Experimentally, unstrained PbF2 (phase not stated) has a static permittivity of 26.3 (298 K).
Q: What does PBEsol give for alpha-PbF2 (Pnma) (biaxially strained by +2.4% in the (001) plane)?
A: The static dielectric constant is 47.8.

Task: estimate the PBE result for orthorhombic KLaZr2O6 (Pmm2) (under 8 GPa).
Answer: volume 13.7 Å³ per atom

Q: What does PET-OMat-S (machine-learned potential) give for trigonal LiInB2C2 (P-3m1)?
A: The elastic constant C11 is 517.5 GPa, the elastic constant C12 is 142.0 GPa, the elastic constant C13 is 17.14 GPa, the elastic constant C33 is 168.0 GPa and the elastic constant C44 is -40.38 GPa.

In experiments on unstrained Ta2O5 (phase not stated), the band gap is 4.2 eV (300 K).
Q: What does GW (G0W0@PBE) give for orthorhombic Ta2O5 (Cmmm) (+3% axial strain in the [100] direction)?
A: The calculated band gap is 3.20 eV.

Task: estimate the PBE result for trigonal HfZrTiN3 (P-3m1) (ordered, space group P-3m1, 33% unlike pairs) (remark: doubtful: it includes the strain energy of another functional's geometry).
Answer: energy relative to the P3m1 order 1.237 meV/atom

Task: estimate the PET-OMat-S+D3(BJ) (machine-learned potential) result for monoclinic MgZnO2 (Cm) (biaxially strained by +3% in the (001) plane).
Answer: energy relative to the unstrained cell 11.54 meV/atom and mean in-plane stress, positive in tension 5.000 GPa

Task: estimate the PBE result for rhombohedral BiAlSe3 (R-3c) (in the YAlSe3 lattice) (remark: doubtful).
Answer: density of states within about 0.2 eV of the Fermi level 0.099 states/eV per atom

Task: estimate the LDA result for orthorhombic Li3SbO4 (Pmn21).
Answer: calculated band gap 2.70 eV

Task: estimate the r²SCAN result for monoclinic TiNbO4 (P21).
Answer: magnetic moment 0.17 μB per atom

Q: What does PW91 give for rhombohedral Al7P3Sb4 (R3m)?
A: The volume is 26.3 Å³ per atom.

Task: estimate the HSE06@PBE result for Al2AsSb (R3m) (-1% biaxial strain in the (11-20) plane).
Answer: calculated band gap 0.94 eV

Task: estimate the r²SCAN result for monoclinic In5Al2GaS8 (C2).
Answer: calculated band gap 0.00 eV

Task: estimate the LAK result for AuAgSn2 (P3m1).
Answer: density of states within about 0.4 eV of the Fermi level 0.388 states/eV per atom

Q: What does HSE06@PBE give for a 2D form of InS (in-plane uniaxial ε = -0.75%, ⊥ shortest lattice translation)?
A: The calculated band gap is 2.46 eV.

Task: estimate the PBEsol result for YSc2InN4 (P1).
Answer: formation energy -1.43 eV per atom

Task: estimate the PBEsol+D3 result for trigonal CdHgTe2 (P3m1).
Answer: volume 32.7 Å³ per atom

Task: estimate the PBEsol+D3(BJ) result for trigonal Se (remark: doubtful: it relaxed to a cell whose proportions differ from the given one's by over 8%).
Answer: energy relative to the C2/m structure -64.94 meV/atom

Q: What does AM05 give for Cd3AsBi (Cmme) (remark: doubtful: it relaxed to a cell whose proportions differ from the given one's by over 8%)?
A: The volume is 27.6 Å³ per atom.

Q: What does PBEsol give for La2Ti2O7 (Cmc21) (-1.2% uniaxial strain along [010])?
A: The electron effective mass is 1.40 electron masses.

Q: What does SCAN give for tetragonal RuCuAl4 (P4/mmm) (biaxially strained by +0.75% in the (110) plane)?
A: The calculated band gap is 0.00 eV.

Task: estimate the LDA result for a sheet of Ge4S3Se.
Answer: electron affinity 3.72 eV

Task: estimate the PBE+D3 result for AuGaTe2 (R-3m) (at 1 GPa).
Answer: volume 24.0 Å³ per atom

Q: What does PBE give for monoclinic Hf2Ti3NbN6 (Cm) (remark: doubtful: it includes the strain energy of another functional's geometry)?
A: The formation energy is -1.83 eV per atom.

Q: What does PBE give for rhombohedral Li4CoZnIn2 (R3m)?
A: The calculated band gap is 0.00 eV.